| formula | case | functional | remark | Ir 4f7/2 core-level binding energy relative to EF (calibrated against one experimental peak) [eV] | XPS chemical shift of Ir 4f7/2 from the substrate component [eV] |
|---|---|---|---|---|---|
| Ir(111) with a quarter monolayer of O adsorbed at fcc hollows in a (2×2) pattern | surface Ir atom (bonded to 9 Ir, and to N of the adsorbate; 1.0 Å below the adsorbate-free surface's top heavy atom; one of 2 alike) beside intact adsorbed Ti(NMe2)4, surface concentration Γ = 0.98 nm⁻² | PBEsol ΔSCF on r2SCAN+rVV10 geometries | its lab check passed, but had no case like this; partly dissociated, with a bond stretched by over 18% | 60.47 | -0.34 |